First-principles data

Calculations on C on the N site (site 1 of 8) in Al3Ga3In2N8 (R3m) (3.12% C doping) with DFT (r2SCAN) yield a cell parameter a of 3.013 Å, a lattice constant c of 59.76 Å, an average bond length at the dopant site (6 nearest neighbors) of 2.132 Å and an atomic volume change ΔΩ/Ω0 of 0.402 %. With DFT (r2SCAN), we obtain for Nb on the Ti site (site 2 of 2) in C2GaSeTi4 (P-6m2) (1 of 16 replaced) a cell parameter a of 3.174 Å, a lattice constant c of 12.46 Å, an average bond length at the dopant site (3 nearest neighbors) of 2.171 Å and an atomic volume change ΔΩ/Ω0 of 0.304 %. With DFT (r2SCAN), we obtain for As2SeSiY4 (I-4m2) a cell parameter a of 5.819 Å and a lattice constant c of 11.64 Å. Calculations on Lu on the La site in T′-lanthanum cuprate (I4/mmm) (1 of 10 replaced) with DFT (r2SCAN) yield a cell parameter a of 3.973 Å, a lattice constant c of 12.51 Å, an average bond length at the dopant site (4 nearest neighbors) of 2.204 Å and an atomic volume change ΔΩ/Ω0 of -1.787 %. With DFT (r2SCAN), we obtain for Al on the Ga site in Ca4GaP (P4/mmm) (12.5% Al doping) a cell parameter a of 5.050 Å, a lattice constant c of 7.040 Å, an average bond length at the dopant site (8 nearest neighbors) of 3.116 Å and an atomic volume change ΔΩ/Ω0 of 0.502 %. Calculations on potassium hexachloromanganate(II) (Im-3m) with DFT (r2SCAN) yield a cell parameter a of 8.882 Å. With DFT (r2SCAN), we obtain for Ru on the Nb site in Cr3Si-type triniobium aluminide (1 of 24 replaced) a cell parameter a of 5.163 Å, an average bond length at the dopant site (14 nearest neighbors) of 2.976 Å and an atomic volume change ΔΩ/Ω0 of -1.147 %. Calculations on Ge6PSi14Sn3 (P1) (middle dopant pair) with DFT (r2SCAN) yield a cell parameter a of 10.52 Å, a unit cell dimension b of 10.52 Å, a lattice constant c of 11.25 Å and a shortest P···P pair distance d_min of 3.717 Å.